First-principles data

At the HSE06+SOC level, electrons in Na2Cd3(P2O7)2 in P-1 shows a maximum power factor divided by relaxation time at 300 K of 2.9 ×10¹⁰ W/(m K² s), a maximum power factor divided by relaxation time at 600 K of 7.9 ×10¹⁰ W/(m K² s) and a maximum power factor divided by relaxation time at 900 K of 14 ×10¹⁰ W/(m K² s).

At the HSE06+SOC level, hole transport in ScAs3S6 in P2_1/m shows a thermopower at 300 K for a doping level of 1e+18 cm⁻³ of 569 μV/K, a thermopower at 300 K for a doping level of 1e+19 cm⁻³ of 372 μV/K, a thermopower at 300 K for a doping level of 1e+20 cm⁻³ of 178 μV/K and a thermopower at 300 K for a doping level of 1e+21 cm⁻³ of 15 μV/K.

At the HSE06+SOC level, InPt5P in P4/mmm shows a σa/τ (undoped, 300 K) of 190 ×10¹⁸ per Ω m s, a σa/τ (undoped, 600 K) of 190 ×10¹⁸ per Ω m s, a σa/τ (undoped, 900 K) of 200 ×10¹⁸ per Ω m s, an intrinsic c-axis conductivity per unit relaxation time (σc/τ) at T = 300 K of 310 ×10¹⁸ per Ω m s, an intrinsic c-axis conductivity per unit relaxation time (σc/τ) at T = 600 K of 310 ×10¹⁸ per Ω m s and an intrinsic c-axis conductivity per unit relaxation time (σc/τ) at T = 900 K of 320 ×10¹⁸ per Ω m s.

At the HSE06 level, MnBaB2O5 in P2_1/c shows an optical dielectric constant of 2.91, a n of 1.70, an optical anisotropy Δn of 0.047, a sub-bandgap reflectance of 0.068 and an electronic polarizability of 10.9 Å³ per formula unit.